Calculated properties

Crystal  Symmetry  Case  Functional  Remark  Surface energy γ [J m⁻²]  measured
CaN2  I4/mmm  (100) surface, 3.6 Å film  PBE+D3  -  0.77  -
fluorite-type PtAl2  Fm-3m  (111) surface, 17.0 Å film  PET-OMat-S (machine-learned potential)  -  1.05  -
rocksalt lead selenide  -  (110) slab, 4.4 Å film  DFT (PBE)  doubtful: it includes the strain energy of another functional's geometry  0.18  -
LiCsBr2  P4/nmm  (100) slab, 15.7 Å film  PBE+D3  doubtful: it includes the strain energy of another functional's geometry  0.29  -
ilmenite-type calcium stannate  -  (0001) slab, 20.3 Å film  rigid-ion Morse (force field)  -  1.00  -
Zn3CdO4  Cm  (010) slab, 5.0 Å film  DFT (PBEsol)  -  0.94  -
InAlSc4N6  Pmmn  (010) slab, 9.4 Å film  PET-MAD-S 1.6 (machine-learned potential)  -  2.77  -
Hf5CN4  I4/m  (110) surface, 5.1 Å film  DFT (PBE)  -  2.03  -
zinc metastannate  C2/m  (001) slab, 7.7 Å film  DFT (PBE)  -  0.77  -
orthorhombic LaScO3  Pnma  (001) surface, 11.3 Å film  WC  doubtful: it includes the strain energy of another functional's geometry  1.31  -
NaKSe  F-43m  (110) slab, 7.7 Å film  SevenNet-0 (machine-learned potential)  -  0.23  -
monoclinic zirconia  P21/c  (001) slab, 7.8 Å film  RPBE  doubtful: it includes the strain energy of another functional's geometry  0.95  ZrO2 (monoclinic, P21/c): mean surface energy 3.4 J/m² (surface enthalpy, anhydrous surface, averaged over facets, calorimetry on nanoparticles)